compound	symmetry	functional	result
Ta4 Ti1 W1	#12	r²SCAN	nearest neighbours (Ta–W) 2.73 Å; nearest neighbours (Ti–W) 2.83 Å
O11 Tb2 Te4	#15	r²SCAN	nearest neighbours (Te–O) 1.84 Å; nearest neighbours (Tb–O) 2.27 Å
Ti6NbSn	Amm2	r²SCAN	nearest neighbours (Ti–Ti) 2.71 Å; nearest neighbours (Ti–Nb) 2.76 Å; nearest neighbours (Ti–Sn) 2.90 Å
Eu2SiS4	P21	r²SCAN	nearest neighbours (Si–S) 2.12 Å; nearest neighbours (Eu–S) 2.92 Å